Within r2SCAN+rVV10 and r2SCAN, PNF$_2$ (Cmc2$_1$, No. 36) is found to have a conduction-band Fröhlich electron–phonon coupling constant of 1.32, a polaron binding energy for electrons of 140 meV, an effective mass of the electron polaron of 0.73 mₑ and an average LO phonon energy of 104 meV.

Within DFT (r2SCAN), KBiP2S6 (P21) (at 300 K) is found to have a phonon frequency below which 50% of the heat is carried of 23 cm⁻¹ and a phonon frequency below which 90% of the heat is carried of 58 cm⁻¹.

Within DFT (r2SCAN), Mg2GaPN4 (Pmn21) (at 300 K) is found to have a force from third-order IFCs as % of that from second-order IFCs at classical thermal displacements of 13, a four-phonon percentage of the total scattering rate of heat-carrying phonons of 2 and a percentage of κ$_{lat}$ carried by phonon coherences of 0.00.

CuCr$_3$O$_8$ (C2/m, No. 12) was studied in r2SCAN+U, where its vibrational Helmholtz energy A$_{vib}$ at 50 K equals 75 meV per atom, its vibrational Helmholtz energy A$_{vib}$ at 100 K equals 74 meV per atom, its vibrational Helmholtz energy A$_{vib}$ at 200 K equals 65 meV per atom, its vibrational Helmholtz energy A$_{vib}$ at 298 K equals 50 meV per atom, its vibrational Helmholtz energy A$_{vib}$ at 600 K equals -31 meV per atom and its vibrational Helmholtz energy A$_{vib}$ at 1000 K equals -193 meV per atom.

Within r2SCAN with spin–orbit coupling, electrons in Sr$_2$GeO$_4$ (Fddd, No. 70) is found to have a Seebeck coefficient S at T = 600 K and doping concentration 1e+18 cm⁻³ of -469 uV/K, a Seebeck coefficient S at T = 600 K and doping concentration 1e+19 cm⁻³ of -274 uV/K and a Seebeck coefficient S at T = 600 K and doping concentration 1e+20 cm⁻³ of -107 uV/K.

Within DFT (r2SCAN), MgZn2S3 (Cmc21) (at 300 K) is found to have a force from third-order IFCs as % of that from second-order IFCs at classical thermal displacements of 21, a four-phonon percentage of the total scattering rate of heat-carrying phonons of 10 and a percentage of κ$_{lat}$ carried by phonon coherences of 1.

Within HSE06 with spin–orbit coupling, electrons in TiGeO$_3$ (I4/m, No. 87) is found to have a Seebeck coefficient S at T = 300 K and doping concentration 1e+18 cm⁻³ of -507 uV/K, a Seebeck coefficient S at T = 300 K and doping concentration 1e+19 cm⁻³ of -311 uV/K, a Seebeck coefficient S at T = 300 K and doping concentration 1e+20 cm⁻³ of -137 uV/K and a Seebeck coefficient S at T = 300 K and doping concentration 1e+21 cm⁻³ of -27 uV/K.

Within r2SCAN+U, pyrochlore FeF$_3$ is found to have a √⟨u²⟩ per Cartesian component for Fe at 0 K of 0.041 angstrom and a √⟨u²⟩ per Cartesian component for F at 0 K of 0.065 angstrom.

Within DFT (r2SCAN), AgTa$_3$O$_8$ (Ibam, No. 72) (at a temperature of 300 K) is found to have an a-axis lattice thermal conductivity of a single 100 nm grain of 3.2 W/(m K), a phonon thermal conductivity in the b direction inside one 100 nm grain of 2.4 W/(m K) and a κ$_L$ ∥ c (within one 100 nm grain) of 2.5 W/(m K).

Mg$_6$Ge$_2$Si (Immm, No. 71) was studied in r2SCAN with spin–orbit coupling (remark: The undoped crystal's own electrons and holes change the coefficient by 10 μV/K or more up to 10¹⁹ per cm³ at 600 K and up to 10²⁰ at 900 K, and the second set's often at heavier doping and lower temperature too. Those values, of which some even have their sign reversed, hang on the gap, and on giving electrons and holes the same relaxation time. r2SCAN usually makes a gap too narrow. HSE06 gives these bands a gap of 0.47 eV), where its Seebeck coefficient S$_c$ of the undoped material at 300 K equals -163 uV/K, its Seebeck coefficient S$_c$ of the undoped material at 600 K equals -66 uV/K and its Seebeck coefficient S$_c$ of the undoped material at 900 K equals -35 uV/K.

Within DFT (r2SCAN), TmBi$_2$O$_4$Br (P4/mmm, No. 123) (at a temperature of 300 K) is found to have an a-axis lattice thermal conductivity of a single 100 nm grain of 6.4 W/(m K), a phonon thermal conductivity in the b direction inside one 100 nm grain of 6.4 W/(m K) and a κ$_L$ ∥ c (within one 100 nm grain) of 0.83 W/(m K).

Within DFT (r2SCAN), Ca$_2$ZnHfS$_5$ (Cmc2$_1$, No. 36) is found to have a c$_V$(298 K) of 0.425 J/g·K.

Within r2SCAN+rVV10, Sr$_4$BiNTe (I4mm, No. 107) is found to have a c$_V$(298 K) of 0.237 J/g·K.

Within DFT (r2SCAN), orthorhombic PbZrO$_3$ is found to have an average linear coefficient of thermal expansion (CTE) at 1000 K of 7.5 ×10⁻⁶ K⁻¹.

Within DFT (r2SCAN), half-Heusler TiPdSn (F-43m, No. 216) (at a temperature of 600 K) is found to have a phonon frequency below which 50% of the heat is carried of 59 cm⁻¹ and a phonon frequency below which 90% of the heat is carried of 117 cm⁻¹.

Within DFT (r2SCAN), Cu$_2$BeSiSe$_4$ (I-42m, No. 121) is found to have a calculated bandgap of 1.00 eV.

Within r2SCAN with spin–orbit coupling, holes in Zr$_2$TiNi$_3$PdAs$_4$ (Pm, No. 6) (remark: The undoped crystal's own electrons and holes change the coefficient by 10 μV/K or more up to 10²⁰ per cm³ at 300 K, up to 10²¹ at 600 K and up to 10²¹ at 900 K, and the second set's often at heavier doping and lower temperature too. Those values, of which some even have their sign reversed, hang on the overlap, and on giving electrons and holes the same relaxation time. r2SCAN can close a real gap. HSE06 gives these bands no gap) is found to have a maximum PF/τ at 300 K of 3.1 ×10¹⁰ W/(m K² s), a maximum PF/τ at 600 K of 2.5 ×10¹⁰ W/(m K² s) and a maximum PF/τ at 900 K of 0.70 ×10¹⁰ W/(m K² s).

Electrons in ZrBeSi (P6$_3$/mmc, No. 194) was studied in HSE06 with spin–orbit coupling, where its Seebeck coefficient S at T = 600 K and doping concentration 1e+18 cm⁻³ equals -16 uV/K, its Seebeck coefficient S at T = 600 K and doping concentration 1e+19 cm⁻³ equals -16 uV/K, its Seebeck coefficient S at T = 600 K and doping concentration 1e+20 cm⁻³ equals -23 uV/K and its Seebeck coefficient S at T = 600 K and doping concentration 1e+21 cm⁻³ equals -48 uV/K.

Within r2SCAN and PBEsol+U, CrAsTe (P2$_1$3, No. 198) is found to have a largest longitudinal piezoelectric stress constant of 0.06 C/m2, an effective d$_{33}$ along the optimum direction of 0.7 pC/N, a max. shear d coefficient of 1.1 pC/N, an unsigned hydrostatic piezo coefficient d$_h$ of 0.0 pC/N, a longitudinal g$_{max}$ of 3.3 mV m/N and a largest squared thickness coupling factor of 0.0 %.

Within DFT (r2SCAN), BiGaO2S (P4mm) is found to have an ε(0) of 28.6.

Within r2SCAN+rVV10, RbKCd$_2$P$_2$ (P-3m1, No. 164) is found to have an averaged Rb self-IFC of 30 N/m, an averaged K self-IFC of 31 N/m, an averaged Cd self-IFC of 95 N/m and an averaged P self-IFC of 107 N/m.

Electrons in Ti$_2$ReB$_2$ (P4/mbm, No. 127) was studied in r2SCAN with spin–orbit coupling (remark: The undoped crystal's own electrons and holes change the coefficient by 10 μV/K or more up to 10²¹ per cm³ at 300 K, up to 10²¹ at 600 K and up to 10²¹ at 900 K, and the second set's often at heavier doping and lower temperature too. Those values, of which some even have their sign reversed, hang on the overlap, and on giving electrons and holes the same relaxation time. r2SCAN can close a real gap. HSE06 gives these bands no gap), where its Seebeck coefficient S at T = 600 K and doping concentration 1e+18 cm⁻³ equals 6 uV/K, its Seebeck coefficient S at T = 600 K and doping concentration 1e+19 cm⁻³ equals 6 uV/K, its Seebeck coefficient S at T = 600 K and doping concentration 1e+20 cm⁻³ equals 6 uV/K and its Seebeck coefficient S at T = 600 K and doping concentration 1e+21 cm⁻³ equals 3 uV/K.

SrCa3Si2 (Pmc21) was studied in r2SCAN with spin–orbit coupling (remark: The undoped crystal's own electrons and holes change the coefficient by 10 μV/K or more up to 10¹⁸ per cm³ at 600 K and up to 10¹⁹ at 900 K, and the second set's often at heavier doping and lower temperature too. Those values, of which some even have their sign reversed, hang on the gap, and on giving electrons and holes the same relaxation time. r2SCAN usually makes a gap too narrow. HSE06 gives these bands a gap of 0.81 eV), where its thermoelectric power of the undoped crystal at 600 K equals -303 uV/K and its thermoelectric power of the undoped crystal at 900 K equals -254 uV/K.

Within DFT (r2SCAN), CsZn2(BO3)Cl2 (R32) is found to have a refractive index n$_⊥$ for polarisation normal to c of 1.555 and an index of refraction for c-polarized light of 1.558.